With r2SCAN, we obtain for a neutral vacancy on the S sublattice (site 1 of 2) in monoclinic ordered CdS0.4Se0.2Te0.4 [Cm] (30-atom simulation cell) a computed largest gap near E_F of 1.256 eV and a computed gap between the highest occupied and lowest unoccupied levels of 1.256 eV.

With LDA, we obtain for Sc substituting for Ca in CaB2S4 [Cccm] (1 in 6) a computed largest gap near E_F of 1.943 eV and a computed gap between the highest occupied and lowest unoccupied levels of 0.000 eV.

With HSE06, we obtain for trigonal Hg1 S2 Te1 Zn2 [P3m1] a computed largest gap near E_F of 0.743 eV and a computed gap between the highest occupied and lowest unoccupied levels of 0.743 eV.

With optB88-vdW, we obtain for Bi incorporated on the Ag sublattice (site 1 of 2) in orthorhombic silver thioarsenate [Pmn21] (substituted fraction x = 1/12) a computed largest gap near E_F of 0.941 eV and a computed gap between the highest occupied and lowest unoccupied levels of 0.941 eV.

With PBE0, we obtain for trigonal ordered SnS1.5Se0.5 [P3m1] a computed largest gap near E_F of 2.166 eV and a computed gap between the highest occupied and lowest unoccupied levels of 2.166 eV.

With SOGGA11, we obtain for Br incorporated on the Se sublattice (next to 2 Ag, 3 Ca and 1 Y) in monoclinic Ag1 Ca2 Se4 Y1 [P2/m] (substituted fraction x = 1/16) a computed largest gap near E_F of 0.954 eV and a computed gap between the highest occupied and lowest unoccupied levels of 0.000 eV.

With DD-r²SCANH, we obtain for 2H-tungsten diselenide a computed largest gap near E_F of 1.526 eV and a computed gap between the highest occupied and lowest unoccupied levels of 1.526 eV. In the lab, WSe2 (P63/mmc) shows a band gap of 1.21 eV (indirect, bulk).

With GW (G0W0 from r²SCAN), we obtain for N incorporated on the O sublattice (site 3 of 3) in monoclinic I1 Na1 O6 Pb2 [P21/c] (substituted fraction x = 1/24) a computed largest gap near E_F of 2.236 eV and a computed gap between the highest occupied and lowest unoccupied levels of 2.236 eV.